Simulation summary

According to DFT-HSE06, a vanadium substitutional on tin in Cd2Sn2GeO8 (#2) (substitution level 1/4) has a theoretical ε(lowest unoccupied) − ε(highest occupied) of 2.629 eV, a net μ_spin per cell of 0.999 Bohr magnetons and a maximum site-projected spin moment of 1.020 Bohr magnetons.
According to DFT-PBE, an antimony substitutional on silicon in LuScSi2O7 (#5) (substitution level 1/8) has a theoretical ε(lowest unoccupied) − ε(highest occupied) of 0.331 eV.
At the DFT-PBEsol level, a neutral Li interstitial in In6Ga2PAs7 (Pm) (32-atom cell) shows a theoretical ε(lowest unoccupied) − ε(highest occupied) of 0.000 eV.
At the DFT-r2SCAN level, Sb substituting for Te (site 1 of 3) in WMoSTe3 (P3m1) (16.7% Sb) shows a theoretical ε(lowest unoccupied) − ε(highest occupied) of 0.000 eV.
According to PBE+D3, a neutral Ba vacancy in BaSrAl2As2 (Pm) (24-atom cell) has a theoretical ε(lowest unoccupied) − ε(highest occupied) of 0.000 eV.
At the DFT-HSE06 level, a bromine substitutional on selenium (site 3 of 4) in W2SSe2Te (#156) (doped with 25% bromine) shows a theoretical ε(lowest unoccupied) − ε(highest occupied) of 0.000 eV.
According to DFT-PBE, Pb4SnS5 (#71) has a theoretical ε(lowest unoccupied) − ε(highest occupied) of 0.112 eV.
At the DFT-PBEsol level, a neutral germanium vacancy defect (site 1 of 2) in ordered Ge0.375Si0.625 (#38) (+4.5% biaxial strain in the (001) plane, 32-atom supercell) shows a theoretical ε(lowest unoccupied) − ε(highest occupied) of 0.000 eV.
At the PBE+D3 level, an arsenic substitutional on selenium in BiSbSeTe2 (#160) (doped with 25% arsenic) shows a theoretical ε(lowest unoccupied) − ε(highest occupied) of 0.000 eV.
According to DFT-HSE06, a neutral silicon vacancy defect (site 6 of 6) in SnSi11 (#115) (cell size N_atoms = 24) has a theoretical ε(lowest unoccupied) − ε(highest occupied) of 0.000 eV.
According to DFT (LDA), a bismuth substitutional on tellurium (site 1 of 2) in TeSe (#5) (doped with 5.56% bismuth) has a theoretical ε(lowest unoccupied) − ε(highest occupied) of 0.000 eV.
At the RPBE level, a nitrogen substitutional on oxygen (next to 1 Cd and 3 Zn) in ordered Cd0.5Zn0.5O (#156) (doped with 12.5% nitrogen) shows a theoretical ε(lowest unoccupied) − ε(highest occupied) of 0.000 eV.
According to DFT-HSE06, a neutral Cd vacancy in spinel CdGa2O4 (Fd-3m) (28-atom cell) has a theoretical ε(lowest unoccupied) − ε(highest occupied) of 1.343 eV, a net μ_spin per cell of 2 Bohr magnetons and a maximum site-projected spin moment of 0.446 Bohr magnetons.
According to HSE06@PBE, Te substituting for Br in GaSBr (Pmmn) (1 in 8) has a theoretical ε(lowest unoccupied) − ε(highest occupied) of 1.083 eV, a net μ_spin per cell of 1 Bohr magnetons and a maximum site-projected spin moment of 0.338 Bohr magnetons.
According to RPBE, GaAlNP (P3m1) (under -1% of biaxial strain in the (0001) plane (on the ordered crystal's own axes)) has a theoretical ε(lowest unoccupied) − ε(highest occupied) of 0.000 eV.
At the DFT-PBE level, a gallium substitutional on lead (next to 3 Se and 3 Te) in Pb3Se2Te (#164) (8.33% Ga doping, in-plane biaxial strain of -1.5%, (0001) orientation (pseudocubic {111})) shows a theoretical ε(lowest unoccupied) − ε(highest occupied) of 0.000 eV.
At the HSEsol level, Cl substituting for O (3-fold site) in γ-HMnO2 (P21/c) (1 in 16) shows a theoretical ε(lowest unoccupied) − ε(highest occupied) of 0.742 eV, a net μ_spin per cell of 1 Bohr magnetons and a maximum site-projected spin moment of 4.047 Bohr magnetons.
According to DFT (LDA), ordered Ge0.875Sn0.125 (#156) has a theoretical ε(lowest unoccupied) − ε(highest occupied) of 0.000 eV.
According to DFT-PBE, neutral antisite arsenic on the indium sublattice (site 1 of 3) in In3GaPAs3 (#25) (cell size N_atoms = 32) has a theoretical ε(lowest unoccupied) − ε(highest occupied) of 0.000 eV.
At the DFT-PBE level, Sn substituting for Sb in LaPtSb (F-43m) (1 in 8) shows a theoretical ε(lowest unoccupied) − ε(highest occupied) of 0.000 eV.
At the DFT-HSE06 level, 4H-Ge shows a theoretical ε(lowest unoccupied) − ε(highest occupied) of 0.187 eV.
According to DFT-PBE, MgGeN2 (#156) ((0001) biaxial strain ε∥ = +2%, ordered-cell indexing) has a theoretical ε(lowest unoccupied) − ε(highest occupied) of 0.000 eV.
According to r2SCAN+D3(BJ), a bismuth substitutional on tin in ZrSnSe4 (#164) (substitution level 1/4) (remark: doubtful: the moment doesn't fit the electron count, so bands are partly filled on this k-mesh) has a theoretical ε(lowest unoccupied) − ε(highest occupied) of 0.000 eV.
At the DFT-HSE06 level, neutral antisite sulfur on the tellurium sublattice (site 4 of 4) in MoSTe (#156) (cell size N_atoms = 36) shows a theoretical ε(lowest unoccupied) − ε(highest occupied) of 0.188 eV.
At the DFT-r2SCAN level, a tin substitutional on aluminum (site 3 of 4) in ordered In0.2Al0.8Sb (#8) (substitution level 1/12) shows a theoretical ε(lowest unoccupied) − ε(highest occupied) of 0.000 eV.
At the DFT-HSE06 level, Pb substituting for In in InAl2P2As (P3m1) (1 in 4) shows a theoretical ε(lowest unoccupied) − ε(highest occupied) of 0.000 eV.
According to DFT (LDA), In3As2Sb (#6) has a theoretical ε(lowest unoccupied) − ε(highest occupied) of 0.000 eV.
At the DFT-PBEsol level, neutral antisite arsenic on the antimony sublattice (next to 4 Ga) in Ga2AlAsSb2 (#44) (cell size N_atoms = 30) shows a theoretical ε(lowest unoccupied) − ε(highest occupied) of 0.160 eV.
At the PBE+D4 level, a neutral Al-on-Sb antisite in GaAl2As2Sb (P3m1) (24-atom cell) shows a theoretical ε(lowest unoccupied) − ε(highest occupied) of 0.000 eV.
At the DFT-PBE level, a neutral arsenic vacancy defect (site 2 of 4) in Ga5AlP2As4 (#6) (cell size N_atoms = 24) shows a theoretical ε(lowest unoccupied) − ε(highest occupied) of 0.000 eV.
At the DFT-HSE06 level, Sb substituting for Se in trigonal Se (P3221) (1 in 27) shows a theoretical ε(lowest unoccupied) − ε(highest occupied) of 0.000 eV.
At the PBE+D3(BJ) level, a neutral hafnium vacancy defect (site 2 of 2) in ordered Hf0.75Zr0.25Se2 (#12) (cell size N_atoms = 24) shows a theoretical ε(lowest unoccupied) − ε(highest occupied) of 0.000 eV.